r2SCAN meta-GGA run on 4H-SiC, (P_Si + V_Si) complex, on the hexagonal site of Si and the quasi-cubic site of Si, net spin 3 μB at charge 0 and 2 μB at charge -1, in a metastable form at charge -1 (remark: the spin is unsure) finished: mass-weighted displacement ΔQ between charge states 0 and -1 = 0.64 amu^½ Å, maximum ionic displacement between the 0 and -1 charge states = 0.05 angstrom
HSE06 hybrid DFT run on V_O near the Al₂O₃/InP(001) interface (In-terminated InP), 3.5 Å into the amorphous Al2O3 from interface 1, the upper cation-terminated (001) face of InP against Al2O3, at a site bonded to 3 Al (remark: one site in one model; one charge is only metastable; includes a wider rearrangement of the stack; a lower structure may be missing; this method missed its lab check; includes rebonding) finished: mass-weighted displacement ΔQ between charge states +2 and 0 = 18.1 amu^½ Å
HISS run on fluorite CaF₂, point defect Fᵢ, net spin 0 μB at charge +1 and 1 μB at charge 0 (remark: the spin is unsure; may be a broken-symmetry spin state) finished: mass-weighted displacement ΔQ between charge states +1 and 0 = 9.35 amu^½ Å, maximum ionic displacement between the +1 and 0 charge states = 1.61 angstrom
HSE06 hybrid DFT run on β-Si₃N₄ (P6₃/m), (B_Si + Si_N) complex, on the N site with 3 Si neighbours at a mean 1.73 Å, net spin 0 μB at charge 0 and 1 μB at charge -1 (remark: the same atoms are lower as another defect; one charge is never the lowest (negative U)) finished: mass-weighted displacement ΔQ between charge states 0 and -1 = 3.05 amu^½ Å, maximum ionic displacement between the 0 and -1 charge states = 0.45 angstrom
DD-r2SCAN run on monoclinic ZrO₂, point defect Mn_Zr, net spin 1 μB at charge +2 and 2 μB at charge +1 (remark: the spin is unsure; may be a broken-symmetry spin state) finished: mass-weighted displacement ΔQ between charge states +2 and +1 = 2.46 amu^½ Å, maximum ionic displacement between the +2 and +1 charge states = 0.22 angstrom
DD-r2SCAN run on zincblende Si₀.₅Ge₀.₅, (P_Si + V_Ge) complex, an ordered alloy, net spin 0 μB at charge -1 and 1 μB at charge -2 (remark: the same atoms are lower as another defect) finished: mass-weighted displacement ΔQ between charge states -1 and -2 = 2.66 amu^½ Å, maximum ionic displacement between the -1 and -2 charge states = 0.24 angstrom
HSE06 hybrid DFT run on H_i near a-Al₂O₃ on β-Ga₂O₃(-201), 4.2 Å into the amorphous Al2O3 from interface 2, bonded to 1 O at charge +1, bonded to 2 Al at charge -1 (remark: one site in one model; one charge is only metastable; its depth differs with its charge; this method missed its lab check; includes rebonding) finished: mass-weighted displacement ΔQ between charge states +1 and -1 = 7.0 amu^½ Å
HSE06 hybrid DFT run on A-type La₂O₃, point defect N_O, net spin 1 μB at charge +4 and 2 μB at charge +3, in a metastable form at charge +4 (remark: may be a broken-symmetry spin state; one charge is never the lowest (negative U)) finished: mass-weighted displacement ΔQ between charge states +4 and +3 = 3.63 amu^½ Å, maximum ionic displacement between the +4 and +3 charge states = 0.11 angstrom
HISS run on AlN, point defect Sb_N, net spin 2 μB at charge +2 and 1 μB at charge +1 (remark: the spin is unsure) finished: mass-weighted displacement ΔQ between charge states +2 and +1 = 1.34 amu^½ Å, maximum ionic displacement between the +2 and +1 charge states = 0.09 angstrom
DD-r2SCAN run on Si, (Bi_Si + C_Si) complex, net spin 0 μB at charge +1 and 1 μB at charge 0 finished: mass-weighted displacement ΔQ between charge states +1 and 0 = 1.80 amu^½ Å, maximum ionic displacement between the +1 and 0 charge states = 0.29 angstrom
r2SCAN meta-GGA run on α-quartz SiO₂, (Al_Si + As_Si) complex, net spin 0 μB at charge 0 and 1 μB at charge -1 (remark: one charge is never the lowest (negative U)) finished: mass-weighted displacement ΔQ between charge states 0 and -1 = 4.85 amu^½ Å, maximum ionic displacement between the 0 and -1 charge states = 0.58 angstrom
HSE06 hybrid DFT run on monoclinic HfO₂, (N_O + V_O) complex, on the O site with 4 Hf neighbours at a mean 2.20 Å and the O site with 3 Hf neighbours at a mean 2.08 Å, net spin 0 μB at charge +1 and 1 μB at charge 0 finished: mass-weighted displacement ΔQ between charge states +1 and 0 = 3.46 amu^½ Å, maximum ionic displacement between the +1 and 0 charge states = 0.17 angstrom
HISS run on rutile SnO₂ (P4₂/mnm), point defect In_Sn, net spin 1 μB at charge 0 and 0 μB at charge -1 finished: mass-weighted displacement ΔQ between charge states 0 and -1 = 3.46 amu^½ Å, maximum ionic displacement between the 0 and -1 charge states = 0.18 angstrom
HSE06 hybrid DFT run on H interstitial near where Al₂O₃ meets the (110) face of In₀.₅Ga₀.₅As, 0.3 Å into the amorphous Al2O3 from interface 2, the lower (110) face of In0.5Ga0.5As against Al2O3, bonded to 1 As at charge +1, bonded to 1 Al + 1 Ga at charge -1 (remark: one site in one model; one charge is only metastable; includes a wider rearrangement of the stack; this method missed its lab check; includes rebonding) finished: mass-weighted displacement ΔQ between charge states +1 and -1 = 21.1 amu^½ Å
HISS run on tetragonal SrTiO₃, point defect V_Ti, net spin 1 μB at charge -1 and 0 μB at charge -2, in a metastable form at charge -1 (remark: one charge is never the lowest (negative U); depends on the cell's size; may include a distortion of the host itself) finished: mass-weighted displacement ΔQ between charge states -1 and -2 = 3.34 amu^½ Å, maximum ionic displacement between the -1 and -2 charge states = 0.23 angstrom
HSE06+D3(BJ) run on O vacancy near the interface of an amorphous SiO₂ layer on a MoS₂ monolayer, 6.5 Å into the amorphous SiO2 from interface 2, at a site bonded to 2 Si (remark: one site in one model; a metastable level; a nearby site is lower; a lower state of another sort isn't counted; includes a wider rearrangement of the stack; not converged with the cell's size; this method missed its lab check; includes rebonding) finished: mass-weighted displacement ΔQ between charge states +2 and +1 = 16.6 amu^½ Å